DFT results

| formula | symmetry | system | theory | share of the mode's kinetic energy (on a C 1.86 Å from the defect's P) | share of the mode's kinetic energy (on a C 1.84 Å from the defect's P) | share of the mode's kinetic energy (on the defect's P) |
|---|---|---|---|---|---|---|
| 4H-SiC | P63mc | P on Si's site next to a vacancy of Si, 4H polytype, charge -2, C1 but nearly Cs symmetry, local vibrational mode: the 3rd highest of 3 found about its light atoms, mostly of atoms other than the defect's P, in a phonon gap | r2SCAN | 0.57 | 0.07 | 0.06 |